r²SCAN gives Y3PtGa3Sn2 (space group P31m) a lattice constant a of 7.305 Å and a lattice constant c of 4.317 Å.

GGA-PBEsol gives YZn2Sn2 (space group Cmcm) a volume of 21 Å³/atom.

SOGGA predicts that Heusler TiPd2Al has a density of states within about 0.2 eV of the Fermi level of 0.845 states/eV per atom and a mean Fermi velocity of 3.011 10⁵ m/s.

HSE06 gives a (100)-oriented surface of BaAgSi (space group Immm) (6.7 Å film) a density of states within about 0.2 eV of the Fermi level of 0.574 states/eV per atom.

GGA-PBEsol gives the (110) surface of Ta4Ir (space group I4/m) (10.1 Å film) a work function of 4.1 eV.

GGA-PBEsol gives a (010)-oriented surface of Ca3Zn2Ge4 (space group C2/m) (8.4 Å film) a work function of 3.5 eV.

HSE06 predicts that Mn5Fe2Ni3 (space group P4/mmm) (remark: doubtful: it includes the strain energy of another functional's geometry) has an energy of formation of 0.1 eV/atom.

optPBE-vdW gives Mg3Ir2RhSn3 (space group P-62m) a density of states within about 0.4 eV of the Fermi level of 0.478 states/eV per atom.

rVV10 predicts that a N dopant on an O site (NO) (site 2 of 3) in Mg2CdSn3O6 (space group P1) (1 in 12) (remark: doubtful: it relaxed to a cell whose proportions differ from the given one's by over 8%) has a calculated widest gap near the Fermi level of 0.975 eV and a calculated gap between filled and empty levels of 0.000 eV.

r2SCAN+SOC gives a (101)-oriented surface of TiTaSi (space group P4/nmm) (9.6 Å film) a work function of 3.3 eV.

evGW0@r2SCAN predicts that a 2D form of magnesium diiodide (space group P3m1) (2 layers) has a calculated smallest direct gap of 6.578 eV.

PET-MAD-S 1.6 (machine-learned potential) gives a (100)-oriented surface of LaRhPtAl2 (space group P4/nmm) (6.5 Å film) a surface energy of 1.5 J/m2.

HSE06 gives the (11-20) surface of La2NiZnO6 (space group R-3) (11.0 Å film) a calculated band gap of 1.8 eV.

WC predicts that Au substituting for Ge in Hf2Ge (space group I4/mcm) (1 in 8) has a density of states within about 0.4 eV of the Fermi level of 0.622 states/eV per atom.

r²SCAN gives a (100)-oriented surface of TaRh (space group Pmma) (13.6 Å film) a work function of 4.4 eV.

HSE06 predicts that a neutral Sb vacancy defect (VSb) in Ba7BiSb2O2 (space group I4/mmm) (24-atom cell, from the pure elements) (remark: doubtful: it includes the strain energy of another functional's geometry) has a defect formation energy of 4.2 eV.